Calculated properties

crystal & symmetry & system & method & remark & formation enthalpy [eV] \\
\hline
Ti5Te4 & I4/m & neutral Te vacancy, 27-atom cell, Te-rich & GGA-PBE & - & 3.56 \\
niobium disilicide & #153 & v_Nb (q = 0), 27-atom cell, Nb-rich growth conditions & SevenNet-0 (machine-learned potential) & - & 2.81 \\
La2NiZnSb4 & #115 & Zn_Sb (q = 0) (site 2 of 3), pure-element reservoirs, 32-atom supercell & GGA-PBE & doubtful & 0.77 \\
HfZr2TiO8 & I-4 & neutral O vacancy (3-fold site), 24-atom cell, from the pure elements & SevenNet-l3i5 (machine-learned potential) & - & 5.93 \\
MoSi4C5 & #156 & C_Si (q = 0) (site 2 of 4), pure-element reservoirs, 40-atom supercell & r²SCAN & - & 4.26 \\
Ge3Si3N8 & #174 & Ge_Si (q = 0), pure-element reservoirs, 28-atom supercell & PBE+D3(BJ) & doubtful: it includes the strain energy of another functional's geometry & 2.70 \\
TaTiC2 & #123 & v_C (q = 0) (next to 4 Ta and 2 Ti), pure-element reservoirs, 32-atom supercell & GGA-PBE & - & 0.69 \\
AgTaS3 & Cmcm & neutral Ag vacancy, 30-atom cell, from the pure elements & PET-MAD-S 1.6 (machine-learned potential) & - & 0.19 \\
Zn4SeTe3 & #38 & v_Te (q = 0) (site 2 of 2), pure-element reservoirs, 32-atom supercell & PBEsol+D3(BJ) & doubtful: it includes the strain energy of another functional's geometry & 3.46 \\
Ge3Si2C & P3m1 & neutral Ge vacancy (next to 3 Ge and 1 Si), 24-atom cell, from the pure elements & r²SCAN & - & 1.91 \\
Zn6S5Se & #156 & v_Zn (q = 0) (site 5 of 6), pure-element reservoirs, 36-atom supercell & GGA-PBE & - & 3.20 \\
ZrMoSe2Te2 & Pm & neutral Mo vacancy, 24-atom cell, from the pure elements & DFT-LDA & - & 3.40 \\
SrAl2Si2 & #164 & v_Si (q = 0), pure-element reservoirs, 30-atom supercell & PET-MAD-S 1.6 (machine-learned potential) & - & 2.07 \\
orthorhombic platinum silicide & #62 & v_Pt (q = 0), 32-atom cell, Pt-rich growth conditions & GGA-PBEsol & - & 1.82 \\
boron nitride & #187 & v_N (q = 0) (site 2 of 2), 36-atom cell, N-rich growth conditions & SevenNet-l3i5 (machine-learned potential) & doubtful: it includes the strain energy of another functional's geometry & 6.75 \\
Ag2Cu2Al & I4mm & neutral Cu vacancy (8-fold site), 25-atom cell, from the pure elements & PET-MAD-S 1.6 (machine-learned potential) & - & 0.47 \\